Simulation summary

A neutral Al vacancy (next to 8 Al and 4 W) in W2RhAl5 [P4/mmm] (32-atom cell, from the pure elements) was studied in SCAN (remark: doubtful: it includes the strain energy of another functional's geometry), where its defect formation energy equals 2.13 eV.

Within r2SCAN, neutral V_As (site 2 of 2) in Ga₅N₂PAs₂ [No. 8] (30-atom supercell) (remark: doubtful: the moment doesn't fit the electron count, so bands are partly filled on this k-mesh) is found to have a net spin moment of the cell of 0.812 μB and a largest spin moment on one atom of 0.149 μB.

Within HSE12s, the (100) facet of Cs₂MoOCl₅ [No. 107] (film thickness 14.3 Å) is found to have a net moment of 0.11 μB per atom.

The (100) facet of InAlSe₂ (indium aluminum selenide) [No. 2] (film thickness 4.9 Å) was studied in HISS, where its ionization potential equals 5.68 eV.

Within LDA, BaAgCuSeS [No. 12] (remark: doubtful: the cell and its end members may not have kept one structure) is found to have an energy of mixing from BaAgCuSe2 and BaAgCuS2 in the Cmme structure of 10.27 meV/atom.

Within r²SCAN+rVV10, intermetallic HfNi₂Cu [No. 139] is found to have a density of states within about 0.4 eV of the Fermi level of 0.384 states/eV per atom.

Within r2SCAN, the (100) surface of BaAu2BiSb [P4/nmm] (7.4 Å film) is found to have a work function of 3.98 eV.

Within HSE06, Ga_Si in YRh₄Si₂ (yttrium rhodium silicide) [No. 136] (1-in-8 replacement) is found to have a density of states within about 0.4 eV of the Fermi level of 0.436 states/eV per atom.

HfIrRhSn [I-4m2] was studied in HSE06 (remark: doubtful: the average over energy may be far from the value at the Fermi level itself, and can even change the other way), where its density of states within about 0.4 eV of the Fermi level equals 0.134 states/eV per atom.

intermetallic La₂Zr₃Zn₂ [No. 160] was studied in HSE12s, where its calculated band gap equals 0.00 eV.

The (100) facet of intermetallic Pd₄AuIn [No. 12] (film thickness 4.2 Å) was studied in PBEsol, where its work function equals 4.61 eV.

Within r²SCAN+SOC, the (110) facet of WSb₂S [No. 12] (film thickness 9.4 Å) is found to have a density of states within about 0.2 eV of the Fermi level of 0.370 states/eV per atom.